Relaxed structures from a DFT study of interstitial H near the interface of SiO2 on relaxed Si0.25Ge0.75(001)

They can include metastable forms and reference structures, such as a clean host or a free molecule. Learned potentials proposed many of the starting structures, and made any amorphous part.

A periodic cell (Ge70H5O72Si66, charge -1), relaxed in r2SCAN:
213
Lattice="11.2212 0 0 0 11.2212 0 0.0683 0.5976 30.4881" pbc="T T T"
O 3.752 0.252 0.091
O 10.636 5.542 0.151
O 11.164 0.292 0.363
O 5.411 9.39 0.371
Ge 6.799 1.216 0.485
Ge 1.691 7.465 0.549
Si 4.821 4.829 0.742
Si 6.695 6.42 0.742
Si 1.104 1.359 0.823
Si 9.696 4.454 0.918
Si 10.114 10.361 0.868
Si 2.985 0.164 1.643
Si 5.848 8.458 1.662
Ge 5.672 2.915 1.935
Ge 2.922 5.83 1.897
H 3.566 10.016 1.911
Ge 8.379 0.204 2.062
Ge 11.136 2.951 2.12
Ge 0.144 8.703 2.062
Ge 8.335 5.738 2.328
Ge 4.11 1.552 3.276
Ge 1.447 4.421 3.344
Ge 4.255 7.359 3.275
Ge 7.018 9.857 3.316
Ge 9.851 7.295 3.426
Ge 1.501 10.234 3.43
Ge 9.695 1.631 3.561
Ge 6.97 4.226 3.588
Ge 5.547 0.111 4.684
Si 2.808 2.987 4.731
Si 2.826 8.699 4.747
Ge 5.517 5.794 4.771
Ge 11.226 5.799 4.785
Si 8.434 8.624 4.823
Ge 11.118 0.144 4.865
Si 8.392 2.982 4.997
Ge 1.389 1.61 6.143
Ge 1.443 7.247 6.127
Ge 7.02 7.183 6.145
Ge 6.958 1.505 6.191
Si 4.137 4.371 6.152
Si 9.831 4.402 6.215
Si 4.197 9.988 6.16
Si 9.75 9.987 6.244
Ge 2.812 0.176 7.547
Ge 5.552 2.981 7.548
Ge 5.595 8.611 7.548
Ge 11.222 3.005 7.584
Ge 2.78 5.778 7.558
Ge 8.424 5.786 7.583
Ge 11.203 8.603 7.572
Ge 8.378 11.362 7.63
Ge 4.164 1.601 9.014
Ge 9.802 1.592 8.999
Ge 7.015 4.349 8.986
Ge 1.4 4.382 9.02
Ge 4.183 7.204 8.973
Ge 9.79 7.212 9.021
Ge 1.417 9.988 9
Ge 6.984 9.968 9.038
Si 2.808 3.013 10.409
Si 8.433 2.986 10.39
Ge 5.574 5.767 10.378
Ge 11.174 5.757 10.418
Si 2.818 8.597 10.393
Si 8.392 8.606 10.408
Ge 5.577 11.398 10.428
Ge 11.208 11.389 10.417
Si 9.772 9.977 11.748
Ge 1.427 1.623 11.802
Ge 7.045 1.614 11.795
Si 9.783 4.341 11.791
Si 4.179 4.383 11.774
Ge 1.414 7.172 11.765
Ge 6.991 7.192 11.777
Si 4.189 9.974 11.773
Ge 11.146 8.56 13.096
Ge 11.209 3.019 13.224
Ge 5.622 3.07 13.169
Ge 2.794 5.732 13.208
Ge 8.386 5.738 13.154
Ge 5.551 8.585 13.197
Ge 2.862 11.398 13.166
Ge 8.448 11.381 13.188
Ge 1.351 9.969 14.433
Ge 4.308 1.619 14.585
Ge 9.81 1.61 14.639
Ge 9.8 7.104 14.559
Ge 4.108 7.198 14.644
Ge 7.054 9.933 14.585
Ge 1.42 4.355 14.729
Ge 6.965 4.473 14.692
Si 8.48 8.544 15.942
Si 2.633 8.607 15.927
Si 8.4 3.031 15.989
Ge 0.047 11.359 15.967
Ge 5.73 11.379 16.006
Si 2.856 2.887 16.053
Ge 11.216 5.833 16.134
Ge 5.537 5.936 16.154
Ge 3.74 10.382 17.038
Si 2.01 0.873 17.125
Si 10.284 9.52 17.125
Si 7.2 1.559 17.346
Si 0.81 7.844 17.267
Si 4.249 4.306 17.391
Si 7.034 7.406 17.439
Ge 9.881 4.22 17.48
H 10.899 3.177 17.97
O 8.408 0.914 18.295
O 7.724 6.298 18.404
Si 5.534 2.673 18.545
O 3.291 5.082 18.526
O 6.467 8.562 18.481
H 3.936 10.029 18.51
O 9.866 9.941 18.671
O 1.831 0.821 18.788
O 1.014 7.707 18.917
O 4.346 1.612 18.965
Si 8.872 5.512 19.222
Si 8.989 11.095 19.39
Si 2.916 1.585 19.718
O 0.883 5.216 19.667
Si 2.375 4.625 19.782
O 9.936 6.613 19.784
O 2.276 3.043 19.886
O 6.199 3.165 19.943
Si 0.318 6.703 19.979
Si 6.638 9.173 19.974
O 7.682 10.401 20.058
O 9.949 0.624 20.483
O 8.147 4.826 20.508
O 5.196 9.699 20.527
Si 6.708 4.264 20.993
O 5.58 5.423 21.049
O 7.149 8.025 21.018
O 3.187 0.964 21.167
O 2.975 5.129 21.185
O 3.966 7.51 21.29
O 0.669 7.147 21.488
Si 4.224 5.974 21.721
Si 4.413 8.989 21.766
Si 10.547 11.468 21.953
O 3.12 9.823 22.239
O 10.044 9.951 22.176
O 0.939 11.451 22.175
O 6.886 3.506 22.395
Si 2.546 11.343 22.375
Si 6.941 7.993 22.629
O 5.535 8.771 22.944
O 9.91 1.245 23.046
Si 0.508 6.881 23.07
O 6.919 6.469 23.152
O 4.237 5.816 23.329
O 11.024 5.462 23.385
O 8.144 8.689 23.408
Si 9.673 9.139 23.512
O 10.749 7.976 23.716
O 3.071 0.69 23.794
O 1.935 6.966 23.806
Si 6.583 3.053 23.91
O 5.189 2.255 24.016
Si 9.339 1.949 24.386
O 7.725 2.006 24.368
O 9.872 3.45 24.419
Si 3.212 6.272 24.502
Si 10.156 4.997 24.672
Si 7.188 5.918 24.66
Si 4.096 1.392 24.84
O 6.579 4.417 24.801
O 8.787 5.84 24.842
O 9.725 10.063 24.796
O 2.804 4.968 25.346
O 3.925 7.356 25.454
O 9.826 1.2 25.734
O 3.238 2.417 25.736
O 6.53 6.984 25.693
O 4.812 11.55 25.837
O 11.005 5.198 26.023
Si 10.278 10.897 26.026
O 0.674 10.784 26.128
Si 3.245 3.864 26.436
Si 5.197 7.584 26.431
O 5.237 9.155 26.805
O 4.683 4.213 27.078
Si 4.591 10.609 27.154
O 9.64 10.277 27.375
O 2.985 10.524 27.399
Si 1.474 11.051 27.526
O 2.214 3.843 27.65
Si 10.763 5.123 27.618
O 1.303 1.399 27.822
O 5.033 6.73 27.793
O 9.256 5.633 27.952
O 10.96 3.595 28.156
Si 5.267 5.181 28.234
O 6.834 4.788 28.341
O 0.621 6.122 28.308
Si 1.183 2.884 28.424
O 5.27 11.203 28.504
Si 10.352 9.752 28.734
O 0.698 10.218 28.68
O 10.378 8.155 28.921
Si 8.102 5.469 29.077
Si 0.226 7.092 29.561
O 4.541 4.993 29.661
O 7.549 6.862 29.742
H 7.632 2.418 29.804
O 1.549 2.847 29.981
O 9.53 10.394 29.959
Si 5.251 11.445 30.139
O 8.715 4.509 30.244
H 2.775 9.049 30.46

A periodic cell (Ge70H5O72Si66, net moment 1 μB), relaxed in r2SCAN:
213
Lattice="11.2212 0 0 0 11.2212 0 0.0683 0.5976 30.4881" pbc="T T T"
O 10.567 5.556 0.093
O 5.368 9.291 0.446
O 3.536 11.081 0.428
Ge 6.622 1.177 0.487
Ge 1.694 7.384 0.477
Si 0.936 1.498 0.717
Si 4.801 4.811 0.702
Si 6.69 6.373 0.709
Si 9.637 4.483 0.879
Si 10.265 10.605 0.861
Si 5.89 8.368 1.699
Si 2.692 0.342 1.782
Ge 5.639 2.926 1.93
Ge 2.913 5.783 1.869
Ge 0.124 8.636 1.904
Ge 8.328 0.209 1.956
Ge 11.036 3.01 2.098
H 11.017 11.253 2.114
Ge 8.31 5.743 2.317
Ge 4.126 1.581 3.293
Ge 1.444 4.382 3.31
Ge 4.3 7.25 3.265
Ge 7.068 9.838 3.277
Ge 1.567 9.985 3.311
Ge 9.884 7.274 3.371
Ge 9.673 1.587 3.496
Ge 7.003 4.183 3.571
Ge 0.029 0.128 4.734
Si 2.928 8.601 4.748
Ge 5.574 11.295 4.664
Si 2.816 2.99 4.753
Ge 5.568 5.748 4.786
Ge 0.025 5.775 4.766
Si 8.487 8.611 4.793
Si 8.419 2.946 4.995
Ge 1.425 1.581 6.127
Ge 1.475 7.208 6.109
Ge 7.07 7.173 6.12
Si 4.235 9.961 6.147
Ge 6.98 1.479 6.171
Si 4.173 4.354 6.154
Si 9.853 4.379 6.195
Si 9.855 9.973 6.156
Ge 5.642 8.588 7.541
Ge 2.846 11.368 7.543
Ge 0.026 2.977 7.57
Ge 5.58 2.953 7.554
Ge 2.82 5.76 7.566
Ge 8.456 5.769 7.577
Ge 0.029 8.585 7.556
Ge 8.453 11.334 7.574
Ge 4.199 1.569 9.01
Ge 9.833 1.568 8.984
Ge 7.046 4.33 8.974
Ge 1.435 4.351 9.003
Ge 4.224 7.191 8.967
Ge 9.832 7.194 9.003
Ge 7.052 9.947 9.001
Ge 1.453 9.965 8.994
Si 2.841 2.987 10.406
Si 8.465 2.964 10.383
Ge 5.609 5.747 10.381
Ge 11.215 5.736 10.408
Si 2.856 8.578 10.394
Si 8.436 8.584 10.402
Ge 5.636 11.371 10.411
Ge 11.242 11.369 10.414
Si 9.808 9.958 11.745
Ge 1.459 1.603 11.8
Ge 7.081 1.596 11.792
Si 9.817 4.323 11.778
Si 4.211 4.362 11.77
Ge 1.451 7.151 11.76
Ge 7.028 7.176 11.771
Si 4.237 9.956 11.759
Ge 11.182 8.54 13.096
Ge 11.239 3.003 13.222
Ge 5.656 3.051 13.169
Ge 2.825 5.711 13.21
Ge 8.422 5.72 13.151
Ge 5.587 8.568 13.196
Ge 2.906 11.381 13.158
Ge 8.484 11.363 13.191
Ge 1.392 9.954 14.425
Ge 4.341 1.602 14.586
Ge 9.842 1.597 14.642
Ge 9.835 7.085 14.559
Ge 4.139 7.183 14.64
Ge 7.086 9.917 14.586
Ge 1.446 4.338 14.732
Ge 6.998 4.459 14.691
Si 8.51 8.525 15.94
Si 2.666 8.594 15.925
Si 8.431 3.02 15.994
Ge 0.086 11.343 15.961
Ge 5.762 11.365 16.01
Si 2.885 2.869 16.051
Ge 11.243 5.816 16.143
Ge 5.564 5.921 16.151
Ge 3.774 10.367 17.041
Si 2.045 0.858 17.135
Si 10.313 9.51 17.119
Si 0.84 7.835 17.267
Si 7.225 1.552 17.352
Si 4.265 4.298 17.389
Si 7.06 7.39 17.441
Ge 9.909 4.206 17.496
H 10.931 3.162 17.97
O 8.441 0.913 18.291
O 7.74 6.266 18.392
Si 5.555 2.672 18.55
O 3.296 5.084 18.503
O 6.501 8.55 18.476
H 3.974 10.009 18.51
O 9.898 9.94 18.658
O 1.867 0.805 18.793
O 1.038 7.713 18.915
O 4.371 1.615 18.986
Si 8.892 5.509 19.234
Si 9.021 11.09 19.389
Si 2.933 1.593 19.731
O 0.897 5.232 19.673
Si 2.387 4.632 19.771
O 9.952 6.628 19.762
O 2.277 3.048 19.851
O 6.241 3.189 19.922
Si 0.33 6.72 19.984
Si 6.667 9.169 19.969
O 7.712 10.395 20.044
O 9.981 0.61 20.482
O 8.173 4.839 20.53
O 5.224 9.704 20.505
Si 6.721 4.283 20.993
O 5.598 5.449 21.025
O 7.174 8.027 21.019
O 3.191 1.003 21.194
O 3.002 5.123 21.169
O 3.97 7.522 21.245
O 0.657 7.178 21.491
Si 4.239 5.993 21.697
Si 4.425 8.994 21.736
Si 10.563 11.466 21.964
O 3.132 9.83 22.2
O 10.045 9.96 22.209
O 0.954 11.45 22.191
O 6.845 3.518 22.393
Si 2.562 11.344 22.385
Si 6.95 7.999 22.63
O 5.535 8.768 22.923
O 9.915 1.247 23.044
Si 0.508 6.919 23.078
O 6.929 6.475 23.156
O 4.251 5.863 23.306
O 11.035 5.494 23.389
O 8.14 8.701 23.423
Si 9.665 9.159 23.55
O 10.753 8.004 23.747
O 3.104 0.643 23.817
O 1.947 7.016 23.789
Si 6.568 3.063 23.913
O 5.178 2.261 24.051
O 7.703 1.999 24.336
O 9.824 3.474 24.342
Si 9.315 1.964 24.361
Si 3.225 6.319 24.478
Si 10.147 5.002 24.65
Si 7.196 5.931 24.666
O 6.592 4.428 24.806
O 9.689 10.075 24.845
Si 4.087 1.392 24.87
O 8.796 5.867 24.855
O 2.81 5.008 25.305
O 3.938 7.393 25.445
O 9.779 1.247 25.733
O 3.185 2.439 25.696
O 6.535 6.998 25.702
O 4.79 11.598 25.934
O 10.997 5.118 26.009
O 0.623 10.872 26.146
Si 10.226 10.949 26.059
Si 3.224 3.889 26.384
Si 5.201 7.602 26.436
O 5.247 9.17 26.852
O 4.668 4.205 27.038
Si 4.525 10.591 27.195
O 2.922 10.43 27.329
O 9.61 10.358 27.432
Si 1.46 11.061 27.528
O 2.194 3.898 27.599
Si 10.755 5.069 27.599
O 5.019 6.722 27.785
O 1.45 1.409 27.88
O 9.244 5.57 27.937
O 10.98 3.56 28.182
Si 5.247 5.166 28.195
O 6.809 4.76 28.31
O 0.584 6.116 28.264
Si 1.238 2.907 28.425
O 5.035 11.168 28.641
O 0.697 10.222 28.681
Si 10.34 9.801 28.775
O 10.356 8.188 28.893
Si 8.08 5.425 29.045
Si 0.178 7.09 29.497
O 4.531 4.96 29.633
H 7.348 2.351 29.729
O 7.543 6.825 29.718
O 1.666 2.979 29.98
O 9.599 10.415 30.053
O 8.663 4.468 30.239
Si 5.071 11.332 30.276
O 11.183 1.096 30.415
H 2.789 8.982 30.437

A periodic cell (Ge70H5O72Si66, net moment 1 μB), relaxed in r2SCAN:
213
Lattice="11.2212 0 0 0 11.2212 0 0.0683 0.5976 30.4881" pbc="T T T"
O 3.83 0.423 0.019
O 10.632 5.563 0.163
O 11.159 0.293 0.383
Ge 6.867 1.22 0.481
Ge 1.707 7.433 0.525
O 5.271 9.487 0.497
Si 4.817 4.827 0.722
Si 6.665 6.449 0.712
Si 1.004 1.453 0.811
Si 9.658 4.5 0.914
Si 10.109 10.353 0.867
Si 3.006 0.409 1.474
Si 5.827 8.473 1.679
H 2.946 10.175 1.797
Ge 5.717 2.93 1.91
Ge 2.923 5.809 1.895
Ge 0.11 8.634 2.006
Ge 8.392 0.181 2.085
Ge 11.075 3.003 2.134
Ge 8.293 5.776 2.316
Ge 4.165 1.567 3.257
Ge 1.45 4.413 3.345
Ge 4.269 7.32 3.28
Ge 7.027 9.836 3.33
Ge 9.839 7.273 3.442
Ge 9.694 1.626 3.567
Ge 6.984 4.23 3.587
Ge 1.35 9.988 3.591
Ge 5.558 0.094 4.683
Si 2.824 2.977 4.718
Ge 0.01 5.784 4.793
Ge 5.53 5.777 4.789
Si 2.877 8.625 4.807
Si 8.442 8.614 4.838
Ge 11.122 0.178 4.914
Si 8.393 2.976 5.002
Ge 6.958 1.501 6.195
Ge 1.432 1.611 6.163
Si 4.144 4.356 6.158
Si 9.837 4.388 6.223
Ge 1.436 7.211 6.165
Ge 7.032 7.169 6.16
Si 4.213 9.987 6.179
Si 9.753 9.969 6.264
Ge 2.826 0.162 7.571
Ge 5.556 2.971 7.559
Ge 11.232 2.994 7.59
Ge 2.791 5.748 7.58
Ge 8.434 5.771 7.596
Ge 5.608 8.598 7.56
Ge 11.211 8.594 7.593
Ge 8.381 11.357 7.637
Ge 4.177 1.59 9.031
Ge 9.812 1.58 9.006
Ge 7.022 4.336 8.995
Ge 1.405 4.362 9.039
Ge 4.192 7.19 8.982
Ge 9.797 7.197 9.036
Ge 1.425 9.977 9.018
Ge 6.994 9.956 9.048
Si 2.815 2.997 10.422
Si 8.442 2.975 10.396
Ge 11.183 5.744 10.431
Ge 5.582 5.755 10.387
Si 2.828 8.582 10.402
Si 8.4 8.594 10.418
Ge 5.59 11.387 10.44
Ge 11.215 11.379 10.429
Ge 1.433 1.61 11.815
Ge 7.057 1.604 11.805
Si 9.789 4.329 11.798
Si 4.187 4.371 11.782
Ge 1.423 7.16 11.775
Ge 6.998 7.181 11.785
Si 4.198 9.96 11.779
Si 9.779 9.965 11.757
Ge 11.153 8.548 13.103
Ge 11.215 3.009 13.232
Ge 5.631 3.059 13.175
Ge 2.802 5.72 13.217
Ge 8.393 5.727 13.159
Ge 5.559 8.574 13.204
Ge 2.871 11.386 13.172
Ge 8.457 11.37 13.198
Ge 1.359 9.959 14.437
Ge 4.316 1.607 14.589
Ge 9.817 1.601 14.647
Ge 9.807 7.091 14.565
Ge 4.115 7.187 14.649
Ge 7.06 9.922 14.591
Ge 1.426 4.344 14.737
Ge 6.972 4.465 14.697
Si 8.486 8.533 15.945
Si 2.641 8.598 15.927
Si 8.406 3.025 15.993
Ge 0.055 11.35 15.97
Ge 5.736 11.369 16.011
Si 2.864 2.876 16.056
Ge 11.22 5.821 16.14
Ge 5.544 5.926 16.157
Ge 3.748 10.372 17.041
Si 2.018 0.863 17.13
Si 10.289 9.512 17.127
Si 7.205 1.552 17.347
Si 0.817 7.837 17.262
Si 4.255 4.297 17.393
Si 7.04 7.396 17.444
Ge 9.887 4.209 17.488
H 10.907 3.164 17.968
O 8.42 0.907 18.284
O 7.726 6.281 18.4
O 3.292 5.081 18.514
O 6.474 8.553 18.481
H 3.946 10.016 18.511
Si 5.54 2.664 18.552
O 9.872 9.935 18.669
O 1.839 0.81 18.79
O 1.022 7.704 18.91
O 4.353 1.604 18.97
Si 8.876 5.506 19.227
Si 8.995 11.091 19.387
Si 2.919 1.582 19.721
O 0.884 5.214 19.656
Si 2.376 4.624 19.773
O 9.94 6.614 19.774
O 2.277 3.041 19.869
O 6.214 3.158 19.942
Si 0.321 6.701 19.971
Si 6.642 9.173 19.973
O 7.683 10.402 20.049
O 9.953 0.622 20.478
O 8.155 4.824 20.517
O 5.197 9.699 20.519
Si 6.713 4.259 20.995
O 5.584 5.417 21.043
O 7.154 8.031 21.022
O 3.184 0.973 21.176
O 2.978 5.127 21.173
O 3.973 7.508 21.283
O 0.674 7.149 21.476
Si 4.227 5.971 21.711
Si 4.412 8.989 21.757
Si 10.545 11.466 21.951
O 3.115 9.82 22.226
O 10.037 9.951 22.174
O 0.936 11.448 22.18
O 6.882 3.502 22.399
Si 2.543 11.338 22.374
Si 6.937 8.002 22.632
O 5.531 8.781 22.941
O 9.903 1.244 23.042
Si 0.504 6.877 23.055
O 6.904 6.477 23.153
O 4.234 5.811 23.319
O 11.018 5.457 23.361
O 8.138 8.695 23.421
Si 9.671 9.135 23.508
O 10.74 7.965 23.703
O 3.074 0.671 23.799
O 1.928 6.96 23.799
Si 6.579 3.051 23.914
O 5.187 2.248 24.028
Si 9.339 1.95 24.382
O 7.726 2.011 24.378
O 9.881 3.448 24.423
Si 3.207 6.268 24.487
Si 10.149 5.001 24.649
Si 7.177 5.916 24.654
Si 4.091 1.383 24.842
O 6.566 4.418 24.803
O 8.777 5.835 24.827
O 9.749 10.052 24.798
O 2.803 4.963 25.334
O 3.918 7.352 25.444
O 9.834 1.199 25.729
O 3.221 2.403 25.736
O 6.525 6.977 25.701
O 4.806 11.55 25.855
O 10.995 5.227 26.002
Si 10.289 10.899 26.021
O 0.686 10.79 26.145
Si 3.234 3.857 26.421
Si 5.186 7.576 26.423
O 5.224 9.145 26.813
O 4.67 4.194 27.077
Si 4.593 10.601 27.162
O 9.645 10.287 27.375
O 2.993 10.54 27.448
Si 1.477 11.058 27.544
O 2.197 3.85 27.634
Si 10.74 5.134 27.588
O 5.008 6.721 27.788
O 1.295 1.401 27.858
O 9.239 5.652 27.939
O 10.928 3.599 28.113
Si 5.246 5.174 28.221
O 6.815 4.792 28.346
O 0.603 6.114 28.304
Si 1.153 2.905 28.4
O 5.302 11.169 28.519
Si 10.351 9.758 28.729
O 0.697 10.222 28.699
O 10.373 8.162 28.926
Si 8.083 5.49 29.058
Si 0.216 7.088 29.546
O 4.522 4.984 29.654
O 7.534 6.887 29.726
H 7.726 2.404 29.811
O 1.482 2.913 29.972
O 9.526 10.397 29.96
Si 5.297 11.484 30.129
O 8.697 4.54 30.237
H 2.783 9.044 30.474

A periodic cell (Ge70H5O72Si66, net moment 1 μB), relaxed in r2SCAN:
213
Lattice="11.2212 0 0 0 11.2212 0 0.0683 0.5976 30.4881" pbc="T T T"
O 10.626 5.54 0.12
O 3.637 0.106 0.188
O 11.203 0.272 0.418
O 5.387 9.338 0.362
Ge 6.727 1.193 0.476
Ge 1.68 7.447 0.514
Si 4.817 4.831 0.719
Si 6.704 6.41 0.724
Si 1.113 1.368 0.864
Si 9.695 4.453 0.89
Si 10.102 10.358 0.854
Si 5.851 8.439 1.664
Si 3.03 0.104 1.793
Ge 5.666 2.927 1.924
Ge 2.919 5.828 1.877
Ge 8.357 0.21 2.037
Ge 0.094 8.637 2.012
Ge 11.128 2.981 2.127
H 3.848 10.102 2.198
Ge 8.335 5.726 2.315
Ge 4.136 1.615 3.313
Ge 1.453 4.438 3.341
Ge 4.272 7.336 3.258
Ge 7.013 9.86 3.304
Ge 9.828 7.275 3.432
Ge 1.454 10.098 3.398
Ge 9.684 1.636 3.529
Ge 6.978 4.219 3.578
Ge 5.567 0.129 4.692
Si 2.815 3.022 4.749
Si 2.874 8.669 4.747
Ge 11.153 0.156 4.816
Ge 0.011 5.805 4.789
Ge 5.531 5.793 4.773
Si 8.429 8.631 4.819
Si 8.399 2.983 4.995
Ge 1.404 1.617 6.13
Ge 7.026 7.188 6.143
Ge 1.451 7.254 6.126
Ge 6.975 1.513 6.199
Si 4.152 4.39 6.162
Si 9.835 4.405 6.211
Si 4.208 10.004 6.151
Si 9.775 9.989 6.213
Ge 2.818 0.181 7.546
Ge 5.602 8.615 7.548
Ge 5.562 2.989 7.556
Ge 11.229 3.003 7.577
Ge 2.798 5.792 7.571
Ge 8.431 5.79 7.585
Ge 11.216 8.614 7.57
Ge 8.409 11.363 7.619
Ge 4.172 1.605 9.012
Ge 9.813 1.597 9
Ge 1.407 4.386 9.012
Ge 7.021 4.359 8.989
Ge 4.192 7.219 8.982
Ge 9.798 7.219 9.015
Ge 1.425 9.997 9.002
Ge 7 9.974 9.025
Si 2.813 3.018 10.407
Si 8.441 2.991 10.389
Ge 5.581 5.774 10.385
Ge 11.184 5.761 10.415
Si 2.824 8.607 10.399
Si 8.4 8.61 10.406
Ge 5.592 11.402 10.423
Ge 11.217 11.396 10.422
Si 9.777 9.982 11.747
Ge 1.434 1.631 11.804
Ge 7.052 1.621 11.794
Si 9.789 4.348 11.787
Si 4.183 4.388 11.774
Ge 1.42 7.178 11.765
Ge 6.998 7.201 11.78
Si 4.2 9.982 11.771
Ge 11.149 8.563 13.096
Ge 11.213 3.027 13.225
Ge 5.627 3.075 13.169
Ge 2.797 5.737 13.21
Ge 8.392 5.742 13.154
Ge 5.556 8.592 13.198
Ge 2.871 11.406 13.166
Ge 8.454 11.386 13.188
Ge 1.358 9.973 14.429
Ge 4.313 1.625 14.586
Ge 9.814 1.616 14.639
Ge 9.805 7.106 14.56
Ge 4.112 7.203 14.644
Ge 7.058 9.939 14.584
Ge 1.422 4.36 14.732
Ge 6.97 4.478 14.692
Si 8.481 8.546 15.938
Si 2.636 8.611 15.925
Si 8.404 3.036 15.989
Ge 0.051 11.361 15.963
Ge 5.733 11.385 16.005
Si 2.858 2.892 16.052
Ge 11.216 5.836 16.139
Ge 5.54 5.938 16.152
Ge 3.746 10.387 17.035
Si 2.013 0.876 17.124
Si 10.285 9.522 17.121
Si 7.2 1.564 17.345
Si 0.813 7.848 17.269
Si 4.249 4.31 17.392
Si 7.037 7.406 17.437
Ge 9.885 4.219 17.486
H 10.907 3.174 17.961
O 8.409 0.912 18.284
O 7.731 6.293 18.391
Si 5.534 2.677 18.546
O 3.293 5.09 18.522
O 6.467 8.559 18.476
H 3.946 10.032 18.505
O 9.863 9.94 18.662
O 1.834 0.819 18.784
O 1.012 7.715 18.917
O 4.347 1.614 18.961
Si 8.872 5.515 19.227
Si 8.985 11.093 19.384
Si 2.915 1.589 19.716
O 0.885 5.224 19.661
Si 2.375 4.63 19.778
O 9.937 6.618 19.781
O 2.272 3.047 19.866
O 6.198 3.176 19.938
Si 0.318 6.709 19.982
Si 6.635 9.17 19.971
O 7.677 10.4 20.049
O 9.948 0.622 20.471
O 8.143 4.834 20.512
O 5.191 9.691 20.52
Si 6.702 4.272 20.995
O 7.147 8.021 21.014
O 5.576 5.433 21.052
O 3.186 0.975 21.168
O 2.974 5.123 21.184
O 3.951 7.509 21.299
O 0.666 7.148 21.491
Si 4.217 5.974 21.726
Si 4.408 8.988 21.765
Si 10.545 11.463 21.941
O 3.121 9.831 22.237
O 10.049 9.943 22.16
O 0.936 11.455 22.167
O 6.867 3.509 22.395
Si 2.543 11.348 22.372
Si 6.94 7.992 22.625
O 5.533 8.768 22.941
O 9.897 1.232 23.034
Si 0.509 6.889 23.076
O 6.924 6.469 23.157
O 4.229 5.809 23.335
O 11.036 5.468 23.4
O 8.143 8.69 23.401
Si 9.671 9.141 23.5
O 10.748 7.983 23.722
O 3.063 0.694 23.795
O 1.938 6.982 23.811
Si 6.573 3.057 23.912
O 5.169 2.276 24.034
Si 9.315 1.946 24.36
O 7.701 1.989 24.354
O 9.827 3.455 24.362
Si 3.209 6.279 24.506
Si 10.149 4.984 24.664
Si 7.199 5.922 24.665
Si 4.077 1.401 24.844
O 6.597 4.419 24.808
O 9.716 10.079 24.777
O 8.799 5.854 24.859
O 2.786 4.986 25.364
O 3.932 7.36 25.458
O 9.81 1.22 25.722
O 3.209 2.423 25.738
O 6.539 6.988 25.701
O 4.788 11.563 25.854
O 10.998 5.107 26.028
Si 10.259 10.916 26.006
O 0.654 10.809 26.121
Si 3.235 3.87 26.435
Si 5.204 7.589 26.431
O 5.24 9.161 26.818
O 4.682 4.213 27.064
Si 4.56 10.602 27.151
O 9.62 10.288 27.356
O 2.955 10.484 27.377
Si 1.461 11.046 27.514
Si 10.769 5.088 27.62
O 2.231 3.843 27.679
O 1.327 1.39 27.848
O 5.039 6.731 27.796
O 9.262 5.599 27.955
O 10.99 3.588 28.231
Si 5.264 5.179 28.217
O 6.827 4.773 28.339
O 0.611 6.132 28.274
Si 1.217 2.871 28.455
O 5.179 11.206 28.534
Si 10.333 9.76 28.708
O 0.679 10.214 28.669
O 10.35 8.164 28.916
Si 8.098 5.447 29.065
Si 0.206 7.094 29.522
O 4.537 4.985 29.649
O 7.559 6.847 29.731
H 7.521 2.392 29.768
O 9.527 10.423 29.936
O 1.61 2.806 30.015
O 8.7 4.488 30.247
Si 5.166 11.395 30.166
H 2.746 9.077 30.478
